LDA predicts that Sr3PCl3 (space group Pm-3m) has a lowest optical phonon at the zone centre (negative if imaginary) of 56.34 cm⁻¹.